First-principles data

According to TASK, GeSi9 in I-4 has a calculated energy band gap of 1.02 eV.
At the HSE level, Y2AsSe in Pmmn (on the lattice of La2AsSe) shows a N(E) within ~0.2 eV of EF of 0.270 states/eV per atom.
At the r²SCAN level, Cs2ThBr5I in I4mm (remark: without LO-TO splitting) shows a highest phonon wavenumber at q = 0 (without LO–TO splitting) of 188 1/cm.
According to r²SCAN, Ta2Se in P4/nmm (+2.4% uniaxial strain along [100]) has a N(E) within ~0.2 eV of EF of 0.549 states/eV per atom.